Calculated properties

## Al(EtCp)Cl2 adsorbed on Al/Ir-terminated IrAl(110)
r2SCAN+rVV10//rev-vdW-DF2 results
remark: the same calculation in rev-vdW-DF2 missed its lab check
adsorption energy E_ads (negative = bound): -3.62 eV
E_f (vs. Al(s), CH4(g), HCl(g), H2(g)): 1.82 eV

## MeCpH adsorbed on Pt(111), MeCpH: 1-methylcyclopentadiene
rev-vdW-DF2 results
remark: this method missed its lab check
adsorption energy E_ads (negative = bound): -2.42 eV
formation energy referenced to gas-phase CH4 and H2: 4.06 eV

## CH2F2 on unpassivated, bare Cu(111), undissociated, 1.14 molecules/nm²
r2SCAN+rVV10 results
remark: this method missed its lab check
adsorption energy (negative if bound): -0.27 eV

## PH3/α-Al2O3(0001) adsorption system, bare surface, undissociated, 0.73 molecules/nm²
ωB97M-V//r2SCAN+rVV10 results
remark: not checked against measurements
adsorption energy (negative if bound): -0.89 eV